Task: estimate the HSE06 at r2SCAN's lattice result for a substitutional carbon dopant neighboring a nitrogen interstitial in c-Si (charge +1, Cs symmetry, local vibrational mode: the 2nd highest of 5).
Answer: harmonic frequency calculated in the 64-atom host supercell with one k-point 763 1/cm

Q: What does PBEsol at r2SCAN's lattice give for C on Si's site in alpha-quartz SiO2 (P3221) (charge 0, C2 symmetry, local vibrational mode: the highest of 6, in a phonon gap) (remark: its lab check passed, but had no case like this)?
A: The harmonic wavenumber is 1013 1/cm.

Q: What does r2SCAN+rVV10 give for the band of the rock of NH2 bonded to Si (4 modes per cell) at the reacting site before the step N-H* + Hf(MeCp)2Me(OMe) → N-Hf(MeCp)2(OMe)* + CH4 on β-Si3N4(0001) with NH2 and NH coverages of 6.0 and 6.0 nm⁻² (in-plane cell area of 1.5 nm²) (remark: such values missed their lab check in r2SCAN+rVV10)?
A: The harmonic freq. (intensity-weighted avg.) is 870 1/cm and the vibrational wavenumber in the harmonic approximation with hydrogen exchanged for deuterium is 681 1/cm.

Q: What does PBEsol at r2SCAN's lattice give for a carbon self-interstitial neighboring a hydrogen interstitial in 4H-SiC (4H polytype, charge +1, Cs symmetry, local vibrational mode: the 3rd highest of 6, a bend or wag of H across its bond to C)?
A: The harmonic wavenumber is 1371 1/cm.